Simulation summary

compound & space group & case & theory & remark & result \\
\hline
two-atom system of uncharged Be and B in free space & - & CM-frame energies, classical scattering off the repulsive wall of the lowest electronic state found & scalar-relativistic PBE0 & not checked against measurements & momentum-transfer cross section (at 100 eV) 0.887 Å²; momentum-transfer cross section (at 300 eV) 0.364 Å²; momentum-transfer cross section (at 1000 eV) 0.114 Å²; momentum-transfer cross section (at 3000 eV) 0.0299 Å² \\
saddle point for N migration into the Al/Ir-terminated (110) surface of IrAl & - & θ_N = 2.0 atoms/nm², between the lowest surface minimum and the lowest subsurface minimum at depth ≤ 2.15 Å & rev-vdW-DF2 & - & largest displacement of a host atom 0.77 Å; strain energy of the host lattice 1.33 eV \\
gas-phase ion-pair formation e⁻ + BMe2Et → BMe2⁺ + C2H5⁻ + e⁻ & - & - & ωB97M-V//ωB97X-D3(BJ) & not checked against measurements & thermochemical threshold energy at 0 K 10.42 eV \\
dehydrated a-SiO2 (strained, exposed Si sites, 1.4 free OH nm⁻²) & - & O atom (in CH3O; bonded to C, and to Si of the surface; accepting an H bond from O) of reacted Hf(OMe)4 (split into C3H9HfO3 (on O and Si) and CH3O (on Si)), adsorbed at an areal density of 0.69/nm² & PBEsol ΔSCF on r2SCAN+rVV10 geometries & its lab check passed, but had no case like this; one small patch, and a learned potential made the glass; the surface is metastable, as it has a lower form; other products may be lower & core-level O 1s binding energy (from the vacuum level of the adsorbate-free surface, calibrated to one measured line) 538.09 eV; core-level O 1s binding-energy shift (relative to the substrate's own line) -0.08 eV \\
4-layer stack of H-MoTe2 in AbA BcB CaC AbA stacking & - & bottom-up stacking notation, uppercase anions, clamped-ion calculation in an external out-of-plane field D/ε0 (up is positive), top-minus-bottom vacuum potential difference with the external ramp removed & DFT-LDA & not checked against measurements & electrostatic potential step at 2 V/nm 4858.0 mV \\
H/Si(001)-(2×1) (fully covered apart from the reacting sites) & - & band of the bend of SiH bonded to Ge and two Si (2 modes per cell) at the reacting site after the step Cl* + H* → HCl(g) (with one atom from each of two neighbouring top atoms that aren't dimerised (SiH-Cl and GeH-H); each site atom also has an outer H), 2.4 nm² supercell & GGA-PBEsol & not checked against measurements; the product may have lower forms; rough, from few k-points & infrared intensity (per cell, summed over both in-plane directions) 770 km/mol \\
amorphous indium gallium zinc oxide with an atomic ratio of In:Ga:Zn = 10:1:1 & - & In atom (bonded to 6 O; 3.96 Å from the defect) at an O vacancy holding one H (charge -1; as H on metal; the missing O was bonded to 2 In and 1 Ga; nearest metals Ga at 2.0 Å, In at 2.7 Å, In at 3.0 Å, In at 3.1 Å and In at 3.4 Å) & r²SCAN & not checked against measurements; a learned potential made the glass; it may ionize in a larger cell; metals trap two of the electrons, and in HSE06 such forms are almost never as stable as charge +1; includes a lasting rearrangement of the glass; without the cell's charged background, about 0.2 eV higher per unit of positive charge; with the core hole its sign may differ & initial-state In 1s binding-energy shift (relative to its element's mean in the defect-free film) -0.04 eV; initial-state In 1s binding-energy shift (relative to the same atom without the defect) 0.10 eV \\
2H-MoS2 & P63/mmc & Al on Mo's site, with the pure elements as reservoirs & HSE & a hybrid suits this metal reservoir poorly; not checked against measurements & formation energy with Fermi level in mid gap 2.88 eV; most stable charge with Fermi level in mid gap -1 e; formation energy with Fermi level at valence band top (charge 0) 3.27 eV; formation energy with Fermi level at valence band top (charge -1) 3.61 eV \\